Simulation summary

Q: What does DFT (PBEsol) give for chlorine replacing selenium (4-fold site) in K3SbSe4 in R3c (1 of 16 replaced)?
A: The substitution energy is -1.03 eV.

Task: estimate the DFT (PBEsol) result for As substituting for S in Pb4SSe2Te in Pmmm (1 in 4) (remark: doubtful).
Answer: substitution energy 1.47 eV

Task: estimate the DFT (PBEsol) result for Zr substituting for In in CdIn2O4 in I41/amd (1 in 8) (remark: doubtful: it includes the strain energy of another functional's geometry).
Answer: substitution energy -4.26 eV

Task: estimate the rev-vdW-DF2 result for indium replacing germanium in GeSb2Se4 in R3m (1 of 4 replaced) (remark: doubtful).
Answer: substitution energy -0.33 eV

Q: What does DFT (PBEsol) give for phosphorus replacing sulfur (site 1 of 3) in Be2Zn4S3Se3 in P1 (1 of 9 replaced)?
A: The substitution energy is 2.39 eV.

Q: What does MACE-MPA-0+D3(BJ) (machine-learned potential) give for S substituting for As in InGa2P2As in I-4m2 (1 in 5)?
A: The substitution energy is -0.54 eV.

Q: What does DFT (PBEsol) give for vanadium replacing molybdenum in ordered W0.5Mo0.5Si2 in Fddd (1 of 4 replaced)?
A: The substitution energy is 0.13 eV.

Q: What does PET-OMat-S+D3(BJ) (machine-learned potential) give for tin replacing bismuth in tetragonal BiOI in P4/nmm (1 of 8 replaced)?
A: The substitution energy is 0.39 eV.